At the optB88-vdW//rev-vdW-DF2 level, CF2O* → CF2* + O* on Mo(110) (remark: not checked against measurements) shows a reaction energy E_rxn, non-interacting separate adsorbates of -1.04 eV.

At the ωB97M-V//r2SCAN+rVV10 with a CCSD(T) cluster correction level, the reaction N-SiH3* + H → N-SiH2* + H2 (hydrogen abstraction by a radical; following N-H* + SiH3(NiPr2) → N-SiH3* + HNiPr2; the grafted Si is bonded to one NH of the surface) on β-Si3N4(0001) surface with 6.0 NH2/nm² and 6.0 NH/nm² (A = 1.50 nm² per surface cell) (remark: not checked against measurements) shows a reaction energy after desorption of the gaseous product, relative to the separated reactants of -0.60 eV, a reaction energy to the adsorbed product state, referenced to the separated reactants, before desorption of -0.66 eV and an energy needed to release the adsorbed product into the gas phase of 0.06 eV.

At the HSE06-D3(BJ)//r2SCAN+rVV10 level, the reaction Si-H* + Hf(MeCp)2Me(OMe) → Si-Hf(MeCp)2Me* + MeOH (Hf(MeCp)2Me(OMe) = methoxo(methyl)bis(methylcyclopentadienyl)hafnium) on Si(100)-(2×1), with one H on each dimer atom (1.18 nm² cell) (remark: not checked against measurements) shows a reaction energy before product desorption, relative to the separated reactants of 0.31 eV, an overall energy change of reaction from isolated reactants to isolated products of 0.42 eV and an energy cost of desorbing the volatile by-product of 0.12 eV.

According to optB88-vdW//rev-vdW-DF2, the dissociation step *cyclo[CH(SiI)CHCHCHCH] → *C5H5 + *SiI on MoSi2(10-11) (hexagonal, Si-terminated) (remark: not checked against measurements) has a reaction energy E_rxn, non-interacting separate adsorbates of 0.46 eV.

According to rev-vdW-DF2//r2SCAN+rVV10, the reaction Hf(NMe2)4 → Hf(NMe2)3* + NMe2* (Hf(NMe2)4 = tetrakis(dimethylamido)hafnium) at a full inhibitor layer of acetylacetone (enol) (bound by Hacac → C5H7O2* + ½ H2; 2.5 per nm²) on bare Ru(0001) surface (A = 1.57 nm² per cell) (remark: not checked against measurements; other bonds change too; the inhibitors move aside, over an unknown barrier) has a reaction energy before product desorption, relative to the separated reactants of -0.95 eV.

According to rev-vdW-DF2//r2SCAN+rVV10, the reaction O-H* + ZrCl4 → O-ZrCl3* + HCl (first ligand exchange) on hydroxylated alpha-Al2O3 (0001) surface with 15.3 bridging OH groups per square nanometre (A = 1.37 nm² per surface cell) (remark: not checked against measurements; other bonds change too) has a reaction energy after desorption of the gaseous product, relative to the separated reactants of -1.51 eV, a reaction energy to the adsorbed product state, referenced to the separated reactants, before desorption of -2.16 eV and an energy needed to release the adsorbed product into the gas phase of 0.66 eV.

According to optB88-vdW//rev-vdW-DF2, SiHCl3* → SiCl3* + H* on Co(0001) (remark: not checked against measurements) has a reaction energy E_rxn, non-interacting separate adsorbates of -1.35 eV.

According to RPBE//rev-vdW-DF2, the reaction Ir(Me-amd)(CO)2* + O* → Ir(Me-amd)(CO)* + CO2* on Ir(111) (Me-amd: N,N'-dimethylacetamidinate) (remark: this method puts whole depositions too far uphill) has a reaction energy E_rxn, non-interacting separate adsorbates of 0.47 eV.

According to r2SCAN+rVV10, the etch step *NbBr3 + *Br → NbBr4(g) (the Nb is an adatom, and takes Br from the terrace) on (110) surface of niobium carrying 0.8 Br per nm² on the terrace (surface area of 1.23 nm² per cell) (remark: not checked against measurements) has an E_rxn to the adsorbed product state of 0.28 eV and an E_rxn to the adsorbed product (lowest-energy configuration found) of 0.20 eV.

At the rev-vdW-DF2 on r2SCAN+rVV10 geometries level, the reaction Si-O + H2O → Si-OH + H-O of one molecule with one Si-O bond in a-Y2Si2O7 (local geometry of one site picked for a low-energy final state: 1.7 Å bond from the attacked Si (4 O ligands) to the leaving O (bound to 2 Si and 1 Y, angles to the bond 128° and 139°)) (remark: the same calculation in r2SCAN+rVV10 missed its lab check on reaction energies; a learned potential made the glass; other bonds change too; the search is unsure in glasses with a metal) shows an energy of the product minus that of the free molecule plus the empty glass of -0.84 eV.

At the RPBE//rev-vdW-DF2 level, dissociation of adsorbed CoCl2 into CoCl* and Cl* on Si-terminated CoSi2(111) (remark: this method puts whole depositions too far uphill) shows a reaction energy E_rxn, non-interacting separate adsorbates of -0.05 eV.

At the r2SCAN+rVV10//rev-vdW-DF2 level, the surface step CuI* + H* → Cu* + HI* on the Cu(111) surface (remark: this method puts whole depositions too far uphill) shows a reaction energy E_rxn, non-interacting separate adsorbates of 1.99 eV.

According to r2SCAN+rVV10//rev-vdW-DF2, the reaction Mo(NH2)Cl* + H* → Mo(NH2)* + HCl* on Mo/N-terminated β-Mo2N(001) (remark: this method puts whole depositions too far uphill; the program warned about an electronic state) has a reaction energy E_rxn, non-interacting separate adsorbates of 2.72 eV.

At the rev-vdW-DF2 level, the reaction Ta(N(CH3)2)5(NH2)* → Ta(N(CH3)2)5(NH)* + H* on N-terminated ε-TaN(10-11) (remark: this method puts whole depositions too far uphill) shows a reaction energy E_rxn, non-interacting separate adsorbates of -1.30 eV.

At the optB88-vdW//rev-vdW-DF2 level, the reaction Al(CH3)Br2* → Al(CH3)Br* + Br* on Al/Sc-terminated Al3Sc(111) (remark: this method puts whole depositions too far uphill) shows a reaction energy E_rxn, non-interacting separate adsorbates of -0.17 eV.

According to rev-vdW-DF2 on r2SCAN+rVV10 geometries, the reaction Si-O + H2O → Si-OH + H-O of one molecule with one Si-O bond in P-doped amorphous SiO2 (PSG) with eight Si atoms for every P atom (simulation cell Si32P4O74) (representative scissile bond of 1.6 Å, attacked Si center 4-fold coordinated by O, departing O 2-fold by Si with a bond angle of 161°) (remark: the same calculation in r2SCAN+rVV10 missed its lab check on reaction energies; the glass is a bond-switching model) has an energy of the product minus that of the free molecule plus the empty glass of 0.49 eV.

According to HSE06-D3(BJ)//r2SCAN+rVV10, the reaction C4H7O2* + H* → C3H8 + CO2* at a full inhibitor layer of butanoic acid (bound by nPrCOOH + OH* → C4H7O2* + H2O; 3.4 per nm²) on amorphous SiO2 with 4.1 OH per nm² (1.45 nm² cell) (remark: r2SCAN+rVV10 missed its lab check on layers' densities and losses; one patch of a glass that a learned potential made; the gaseous product is hardly bound there; the slab has a lower form) has a ΔE_rxn (adsorbed products) of 2.99 eV.

According to RPBE//rev-vdW-DF2, the bond-breaking step that turns adsorbed AlH2I into adsorbed AlHI plus hydrogen adatom on Al/Ir-terminated IrAl(110) (remark: this method puts whole depositions too far uphill; a bond is so stretched that an adsorbate may be little more than its pieces) has a reaction energy E_rxn, non-interacting separate adsorbates of -0.26 eV.

At the RPBE//rev-vdW-DF2 level, Ti(NH3)F4* → Ti(NH2)(HF)F3* on N/Ti-terminated TiN(100) (remark: this method puts whole depositions too far uphill) shows a reaction energy E_rxn, non-interacting separate adsorbates of 1.38 eV.

According to optB88-vdW//rev-vdW-DF2, the reaction Ni(CH2CHCH2)(Cp)* + H* → Ni(CH2CHCH2)* + CpH* on Ni(111) (remark: this method puts whole depositions too far uphill) has a reaction energy E_rxn, non-interacting separate adsorbates of -0.97 eV.

At the optB88-vdW//rev-vdW-DF2 level, SiClN(CH3)2(ads) → N(CH3)2(ads) + SiCl(ads) on NiSi2(111) with Si termination (remark: not checked against measurements) shows a reaction energy E_rxn, non-interacting separate adsorbates of 0.23 eV.

According to RPBE//rev-vdW-DF2, the reaction SiH3N(C(CH3)(NCH3))(CH3)* → Me-amd* + SiH3* on Ru/Si-terminated CsCl-type RuSi(110) (Me-amd: N,N'-dimethylacetamidinate) (remark: not checked against measurements) has a reaction energy E_rxn, non-interacting separate adsorbates of -0.11 eV.

According to rev-vdW-DF2, the reaction CHNC(CH3)NC* → CNC(CH3)NC* + H* on Rh(111) (remark: not checked against measurements) has a reaction energy E_rxn, non-interacting separate adsorbates of -0.32 eV.

At the rev-vdW-DF2//r2SCAN+rVV10 level, the reaction Hf(NMe2)4 → Hf(NMe2)3* + NMe2* (Hf(NMe2)4 = tetrakis(dimethylamido)hafnium) at a full inhibitor layer of ethanol (bound by EtOH + OH* → C2H5O* + H2O; 5.6 per nm²), less one molecule per cell, on Cu2O(100) with a bridging OH density of 5.6 nm⁻², as a model of the native oxide on Cu (A = 1.43 nm² per cell) (remark: not checked against measurements; other bonds change too) shows a reaction energy before product desorption, relative to the separated reactants of 0.82 eV.